Simulation summary

r2SCAN gives Sc$_{2}$ZnSn in No. 123 an imaginary dielectric function ε$_{2}$ (interband only) at 0.5 eV of 30, an imaginary dielectric function ε$_{2}$ (interband only) at 0.75 eV of 20, an imaginary dielectric function ε$_{2}$ (interband only) at 1 eV of 25, an imaginary dielectric function ε$_{2}$ (interband only) at 1.25 eV of 22, an imaginary dielectric function ε$_{2}$ (interband only) at 1.5 eV of 17 and an imaginary dielectric function ε$_{2}$ (interband only) at 2 eV of 13.